Calculated properties

optB88-vdW//rev-vdW-DF2 run on SiClN(CH3)2 adsorbed on Si-terminated NbSi2(10-12) (remark: the same calculation in rev-vdW-DF2 missed its lab check) finished: formation energy relative to CH4(g), NH3(g), SiH4(g), HCl(g) and H2(g) = -0.71 eV
r2SCAN+rVV10//rev-vdW-DF2 run on Mo(111) with adsorbed CHC(O)CHC(C)O (remark: the same calculation in rev-vdW-DF2 missed its lab check) finished: formation energy taking CH4(g), H2O(g) and H2(g) as reference states = 4.25 eV
hybrid DFT (HSE06) run on interstitial-type H defect near the boundary of non-crystalline HfO2 on non-crystalline SiO2, d = 0.8 Å from interface 1 into a-SiO2, bonding: 1 O (q = +1), 1 Hf (q = -1), EF = VBM of a-HfO2, reference: molecular H2 (remark: one site in one model; the H stays a proton, with its electrons on the stack's own atoms; not converged with the cell's size; not checked against measurements) finished: formation energy for a defect charge of 0 = 1.88 eV
RPBE//rev-vdW-DF2 run on flake-C13 adsorbed on Rh(211), flake-C13: three fused rings of six bare carbon atoms, around one that they share (remark: the same calculation in rev-vdW-DF2 missed its lab check) finished: ΔEf [CH4(g)/H2(g) reference] = 24.54 eV
r2SCAN+rVV10//rev-vdW-DF2 run on CH2 adsorbed on the Ir(111) surface precovered with 7.8 × 10^14 CH/cm², slab area 1.03 × 10⁻¹⁴ cm² per cell (remark: the same calculation in rev-vdW-DF2 missed its lab check on clean surfaces) finished: ΔEf [CH4(g)/H2(g) reference] = 0.96 eV
rev-vdW-DF2 run on CH3CHCH adsorbed on Ni-terminated δ-Ni2Si(100) (axes b < a < c) (remark: this method missed its lab check) finished: ΔEf [CH4(g)/H2(g) reference] = 2.19 eV
optB88-vdW//rev-vdW-DF2 run on atomic H adsorbed on Si-terminated NiSi2(111) (remark: the same calculation in rev-vdW-DF2 missed its lab check) finished: formation energy w.r.t. H2 gas = -0.30 eV
HISS run on substitutional nitrogen impurity (N_O) in an amorphous oxide of In and Zn in the atomic ratio 5:1, at an O site with original bond lengths of 1.87 and 1.91 Å (Zn–O) and 2.03 Å (In–O), EF at the CBM, relative to ½N2 and ½O2 (remark: a learned potential made the glass; not checked against measurements, and a related check on crystals missed; one site in one model) finished: energy of formation for charge state +1 = 5.35 eV, energy of formation for charge state -1 = 4.38 eV
DFT (r2SCAN) run on V_O near the a-HfO2/a-InGaZnO4 interface, 0.0 Å into the amorphous HfO2 from interface 1, at a site bonded to 2 Hf + 1 In + 1 Zn, Fermi level at the VBM of amorphous InGaZnO4, against O2 molecules (remark: one site in one model; includes a wider rearrangement of the stack; not converged with the cell's size; not checked against measurements) finished: formation energy for a defect charge of +1 = 2.69 eV
HISS run on interstitial-type H defect near the boundary of non-crystalline HfO2 on non-crystalline InGa3Zn2O8, 3.3 Å into the amorphous InGa3Zn2O8 from interface 2, bonded to 1 O at charge +1, bonded to 1 O at charge -1, Fermi level at the VBM of amorphous InGa3Zn2O8, against H2 molecules (remark: one site in one model; includes a wider rearrangement of the stack; the H stays a proton, with its electrons on the stack's own atoms; a charge may be bound only by the small cell; not checked against measurements) finished: formation energy for a defect charge of 0 = 1.00 eV
r2SCAN+rVV10//rev-vdW-DF2 run on Al(N(CH3)3) adsorbed on Al/Rh-terminated RhAl(110) (remark: the same calculation in rev-vdW-DF2 missed its lab check) finished: reaction energy to form it from solid aluminum and gaseous CH4, NH3 and H2 = 0.66 eV
RPBE//rev-vdW-DF2 run on atomic H adsorbed on Al/Sc-terminated Al3Sc(111) precovered with 13.8 Al per nm², slab area 1.16 × 10⁻¹⁴ cm² per cell (remark: the same calculation in rev-vdW-DF2 missed its lab check on clean surfaces) finished: formation energy w.r.t. H2 gas = 0.18 eV, ΔE_ads relative to the clean surface (positive = weaker adsorption) = 0.48 eV
HISS run on Si vacancy near the HfO2/Si(001) interface, 1.7 Å into the Si from interface 1, the upper (001) face of Si against HfO2, at a site bonded to 4 Si, Fermi level at the VBM of Si, against Si (remark: one site in one model; includes a wider rearrangement of the stack; not converged with the cell's size; not checked against measurements) finished: formation energy for a defect charge of +2 = 2.19 eV, formation energy for a defect charge of +1 = 2.36 eV
r2SCAN+rVV10//rev-vdW-DF2 run on Ru(0001) with adsorbed CCN (remark: the same calculation in rev-vdW-DF2 missed its lab check) finished: formation energy taking CH4(g), NH3(g) and H2(g) as reference states = 3.92 eV
DD-PBE0 run on F_i defect in amorphous In-Zn oxide, cation ratio In:Zn = 1:5, fluoride site at q = -1, F–Zn bond lengths 1.99, 2.01 and 2.17 Å, EF at the CBM, referenced to ½F2 (remark: a learned potential made the glass; not checked against measurements; one site in one model; includes a lasting rearrangement of the glass) finished: energy of formation for charge state -1 = -3.77 eV
DFT (r2SCAN) run on near-interfacial H_i defect in a heterostructure of HfO2/SiO2 on Si0.75Ge0.25(001) epitaxially strained to Si, 6.6 Å into the Si0.75Ge0.25 from interface 4, the lower (001) face of Si0.75Ge0.25 against SiO2, bonded to 2 Si at charge +1, bonded to 1 Si at charge -1, Fermi level at the VBM of Si0.75Ge0.25, against H2 molecules (remark: one site in one model; not checked against measurements) finished: formation energy for a defect charge of +1 = 1.24 eV, formation energy for a defect charge of 0 = 1.61 eV, formation energy for a defect charge of -1 = 1.84 eV
HISS run on interstitial O in amorphous In-Zn oxide (In:Zn = 1:2), at a site where it rests at charge 0 as a peroxide ion, with O bonded to Zn at 1.97 Å, In at 2.09 Å, and O bonded to Zn at 2.06 Å, Zn at 2.12 Å, Zn at 2.18 Å, Fermi level at the conduction band minimum, against ½O2 (remark: a learned potential made the glass; not checked against measurements, and a related check on crystals missed; a single hole may be bound too weakly; one site in one model; a lower form of another sort isn't counted) finished: energy of formation for charge state -1 = 0.14 eV
DFT (r2SCAN) run on single N2 molecule in an interstitial position in amorphous Ga2O3, void-adjacent site where it sits as molecular N2 in charge state 0, neither N bonded to a metal, EF at the CBM, relative to N2 gas (remark: a learned potential made the glass; not checked against measurements; without dispersion; one site in one model) finished: energy of formation for charge state 0 = 1.17 eV
rev-vdW-DF2 run on Al(acac) adsorbed on Al-terminated θ-CuAl2(001) precovered with 10.9 O per nm², 1.46 nm² cell, acac: acetylacetonate (remark: this method missed its lab check on clean surfaces; the surface itself rearranges; the layer rearranges into a lower form than its reference; may include a further rebuilding of the surface) finished: reaction energy to form it from solid aluminum and gaseous CH4, H2O and H2 = 2.28 eV, ΔE_ads relative to the clean surface (positive = weaker adsorption) = -0.72 eV
r2SCAN+rVV10//rev-vdW-DF2 run on Cu(111) with adsorbed CHC(O)CO (remark: the same calculation in rev-vdW-DF2 missed its lab check) finished: formation energy taking CH4(g), H2O(g) and H2(g) as reference states = 6.72 eV
hybrid DFT (HSE06) run on interstitial fluorine in amorphous InGaZnO4 quenched at 270 K/ps, fluoride site at q = -1, bond lengths F–Zn 2.09 Å, F–In 2.17 and 2.23 Å, Fermi level at the CBM, relative to ½F2 (remark: a learned potential made the glass; not checked against measurements; one site in one model; includes a lasting rearrangement of the glass) finished: energy of formation for charge state -1 = -3.62 eV
DD-PBE0 run on interstitial O in amorphous Ga-Zn oxide (Ga:Zn = 1:1), at a site where it rests at charge 0 as a peroxide ion, with O bonded to Ga at 1.91 Å, Zn at 2.00 Å, and O bonded to Ga at 1.89 Å, Zn at 2.32 Å, Fermi level at the conduction band minimum, against ½O2 (remark: a learned potential made the glass; not checked against measurements, and a related check on crystals missed; a single hole may be bound too weakly; one site in one model; a lower form of another sort isn't counted) finished: energy of formation for charge state -1 = -0.47 eV
HISS run on interstitial H near the interface of SiO2 on Si0.75Ge0.25(110) strained to Si, 0.1 Å into the Si0.75Ge0.25 from interface 2, bonded to 1 O at charge +1, bonded to 1 Si at charge -1, Fermi level at the VBM of Si0.75Ge0.25, against H2 molecules (remark: one site in one model; its depth differs with its charge; not checked against measurements) finished: formation energy for a defect charge of +1 = 0.42 eV
r2SCAN+rVV10//rev-vdW-DF2 run on atomic H adsorbed on Si-terminated CoSi2(111) precovered with 16.1 Si per nm², slab area 1.12 × 10⁻¹⁴ cm² per cell (remark: the same calculation in rev-vdW-DF2 missed its lab check on clean surfaces) finished: formation energy w.r.t. H2 gas = -0.52 eV, ΔE_ads relative to the clean surface (positive = weaker adsorption) = -0.02 eV